YScIn2N4 in C2/m; HSE06 hybrid DFT (remark: doubtful: it includes the strain energy of another functional's geometry); formation energy -0.86 eV per atom
SrMgPd5P2 in P4/mmm, As replacing P (AsP), substitution level 1/8; optPBE-vdW; electronic density of states near the Fermi level (within about 0.4 eV) 0.366 states/eV per atom
Cu2CdSnSTe3 in Cm, Bi substituting for Te (site 2 of 2), 1 in 12; r2SCAN meta-GGA; ΔE_sub 1.33 eV
Rh16PbGe11Si4 in Cm; LAK; electronic density of states near the Fermi level (within about 0.4 eV) 0.404 states/eV per atom
MgRh3B in Amm2, neutral antisite Mg on the Rh sublattice (MgRh) (14-fold site), supercell of 30 atoms; r2SCAN meta-GGA; avg. 1NN radial relaxation around the defect (+ outward, − inward) 0.183 Å; largest displacement of a host atom 0.194 Å
A15 Cr3Rh in Pm-3n, Y replacing Cr (YCr), substitution level 1/24; r2SCAN meta-GGA (remark: doubtful: the cells may differ in a second way, such as a distortion that only some of them made, so their differences needn't come from the stated change); ΔE_sub -4.72 eV
Ti2WAgAl8 in P4mm, Cd replacing Al (CdAl) (next to 8 Al and 4 W), substitution level 1/16; DFT-LDA (remark: doubtful: it includes the strain energy of another functional's geometry); ΔE_sub 0.68 eV
Hf2RuAl3 in R-3m, neutral Al-site vacancy (VAl), 24-atom supercell, elemental reference states; PET-MAD-S 1.6 (machine-learned potential); energy of formation 2.97 eV